Computed values

crystal & symmetry & system & functional & volume [Å³ per atom] \\
\hline
Pb2CdSnTe4 & Imm2 & - & PET-MAD-S 1.6 (machine-learned potential) & 33 \\
HfAlCN & P3m1 & - & MACE-MPA-0 (machine-learned potential) & 11 \\
ZrSnSi2O8 & I-4 & -1.5% biaxial strain in the (001) plane & r²SCAN & 10 \\
Nb11Ta & Cmmm & at 3 GPa & r2SCAN+D3(BJ)-ATM & 18 \\